cubic Cs2KMoF6 (space group Fm-3m), Ba dopant on a Cs site, sublattice concentration 1/6
functional: DFT-PBEsol
total magnetic moment per cell: 8 μB
maximum local spin moment: 1.874 μB

wurtzite GaP (space group P63mc), Co substituting for Ga, 1 in 18
functional: BEEF-vdW
total magnetic moment per cell: 1.999 μB
maximum local spin moment: 1.548 μB

monoclinic AlAsSe3 (space group C2/m), neutral Al-site vacancy, periodic cell with 30 atoms
functional: r2SCAN+rVV10
total magnetic moment per cell: 1 μB
maximum local spin moment: 0.241 μB

LiI (space group Fm-3m), Se substituting for I, 1 in 27
functional: DFT (LDA)
total magnetic moment per cell: 1.002 μB
maximum local spin moment: 0.208 μB